(110) RhCoZnSn surface in F-43m, 6.4 Å thick film by DFT (PBEsol) (remark: doubtful) -> spin polarization ratio near the Fermi energy -39.31 %